Calculated properties

With r²SCAN+D3(BJ), we obtain for C$_{13}$H$_{17}$F$_{2}$N$_{5}$O$_{2}$Pt (P$\bar{1}$, triclinic) a lowest optical-branch frequency at the BZ center (negative for an imaginary mode) of 34.33 cm⁻¹, an average high-frequency dielectric constant of 3.023 and a static refractive index n(0) averaged over directions of 1.739. With r2SCAN, we obtain for WZ InP a lowest optical-branch frequency at the BZ center (negative for an imaginary mode) of 54.17 cm⁻¹. With PET-OMat-S (machine-learned potential), we obtain for U2OsC2 (I4/mmm) (+3.6% biaxial strain in the (001) plane, other dimensions held) a lowest optical-branch frequency at the BZ center (negative for an imaginary mode) of 90.66 cm⁻¹. Calculations on Ag$_{3}$NO$_{4}$ (P$\bar{4}$3m, cubic) with AM05 yield a lowest optical-branch frequency at the BZ center (negative for an imaginary mode) of -53.97 cm⁻¹.